DFT results

one added water molecule (whole or as two hydroxyls) in amorphous In-Zn oxide (In:Zn = 1:3) by HISS (remark: a learned potential made the glass; not checked against measurements, and a related check on crystals missed; the sites that gave a value needn't be typical) -> standard deviation over sites beside voids of the energy as two hydroxyls less that as the whole molecule 0.26 eV
one added water molecule (whole or as two hydroxyls) in amorphous In2O3 by HSE06 (relaxed in HSE06) (remark: a learned potential made the glass; not checked against measurements, and a related check on crystals missed) -> standard deviation over sites beside voids of the energy as two hydroxyls less that as the whole molecule 0.30 eV
one absorbed water molecule (undissociated or split into a hydroxyl pair) in an amorphous oxide with cation ratio In:Ga:Zn = 1:3:2 by r2SCAN (remark: a learned potential made the glass; not checked against measurements, and a related check on crystals missed) -> standard deviation over sites beside voids of the energy as two hydroxyls less that as the whole molecule 0.41 eV
one absorbed water molecule (undissociated or split into a hydroxyl pair) in an amorphous oxide with cation ratio In:Ga:Zn = 2:1:1 by HSE06 (remark: a learned potential made the glass; not checked against measurements, and a related check on crystals missed) -> standard deviation over sites beside voids of the energy as two hydroxyls less that as the whole molecule 0.32 eV
one added water molecule (whole or as two hydroxyls) in amorphous In-Zn oxide (In:Zn = 5:1) by DD-PBE0 (remark: a learned potential made the glass; not checked against measurements, and a related check on crystals missed) -> standard deviation over sites beside voids of the energy as two hydroxyls less that as the whole molecule 0.38 eV
one absorbed water molecule (undissociated or split into a hydroxyl pair) in an amorphous oxide with cation ratio In:Ga:Zn = 1:3:6 by DD-PBE0 (remark: a learned potential made the glass; not checked against measurements, and a related check on crystals missed) -> standard deviation over sites beside voids of the energy as two hydroxyls less that as the whole molecule 0.36 eV
one absorbed water molecule (undissociated or split into a hydroxyl pair) in an amorphous oxide with cation ratio In:Ga:Zn = 1:2:1 by HSE06 (remark: a learned potential made the glass; not checked against measurements, and a related check on crystals missed) -> standard deviation over sites beside voids of the energy as two hydroxyls less that as the whole molecule 0.24 eV
one added water molecule (whole or as two hydroxyls) in amorphous In-Ga oxide (In:Ga = 3:1) by HSE06 (remark: a learned potential made the glass; not checked against measurements, and a related check on crystals missed) -> standard deviation over sites beside voids of the energy as two hydroxyls less that as the whole molecule 0.48 eV